Calculated properties

We ran r2SCAN on the (001) surface plane of triclinic Hf7O16Pb [P1] (remark: may be polar) and found that its surface formation energy is 1.47 J m-2.
We ran r2SCAN on InTa6C3Se6 [P-31m] and found that its modulus of rigidity is 31 GPa and its Young's modulus is 78 GPa.
When Rb6Ta5V5O28 [Pm] is calculated with r2SCAN, the formation energy from the elements is -2.75 eV atom⁻¹.
We ran r2SCAN on monoclinic AgCu4O8Pt3 [P2/m] and found that its net spin moment is 0.06 μ_B/atom.
When rhombohedral As2C16Ge6Ta9Ti11 [R-3m] is calculated with r2SCAN, the calculated band gap Eg is 0.00 eV.
When Tl4In2Cr3HfTi2Se16 [P-1] is calculated with r2SCAN, the formation energy from the elements is -0.88 eV atom⁻¹.
When the (111) surface plane of cubic Sc2Se4Zn [Fd-3m] (slab: large) is calculated with the study of adsorption in HSE06+D4 (starting from r2SCAN's structures), the ΔE_ads(CO) at the HSE06-D4 level is -0.80 eV.
When trigonal Hf2Se6Th [P-31m] is calculated with r2SCAN+rVV10, the net spin moment is 0.00 μ_B/atom.